Calculated properties

stack of two VTe2 monolayers by r²SCAN+rVV10 -> interfacial normal stiffness 59.2 GPa/nm, shear stiffness per unit area 25.5 GPa/nm, interlayer distance between facing atomic planes 3.009 Å
stack of two CoNiS4 monolayers by r²SCAN+rVV10 -> interfacial normal stiffness 239.3 GPa/nm, shear stiffness per unit area 50.5 GPa/nm, interlayer distance between facing atomic planes 2.221 Å
stack of two Ta2NiSe6 monolayers by r²SCAN+rVV10 -> interfacial normal stiffness 57.3 GPa/nm, shear stiffness per unit area 19.8 GPa/nm, interlayer distance between facing atomic planes 2.538 Å
bilayer CaCl2O4 by r²SCAN+rVV10 (remark: this method failed a lab check: normal stiffness) -> interfacial normal stiffness 67.7 GPa/nm
bilayer FeO(OH) by r²SCAN+rVV10 (remark: this method failed a lab check: normal stiffness) -> interfacial normal stiffness 195.1 GPa/nm
stack of two SrB2Se6 monolayers by r²SCAN+rVV10 -> interfacial normal stiffness 123.3 GPa/nm, shear stiffness per unit area 14.3 GPa/nm, interlayer distance between facing atomic planes 2.162 Å